Simulation summary

Within r2SCAN meta-GGA, Sc₆Al₂CN (Fm3̄m) is found to have a dNN(Sc–N) of 2.22 angstrom, a dNN(Sc–C) of 2.23 angstrom and a dNN(Sc–Al) of 3.15 angstrom. Within r2SCAN+rVV10, Bi₄InS₇ (Cm) is found to have a N(EF) of 0.38 per eV per atom. Within r2SCAN meta-GGA, Ti₂Ir (Cmcm) is found to have an average atomic basin volume of titanium from Bader analysis of 11.3 Å3 and an average atomic basin volume of iridium from Bader analysis of 23.1 Å3. L12 TiIr3 (Pm-3m) was studied in r2SCAN meta-GGA, where its plasma energy equals 5.88 eV, its RMS Fermi velocity equals 5.28 ×10⁵ m/s and its figure of merit ρ0λ equals 8.13 ×10⁻¹⁶ Ω m².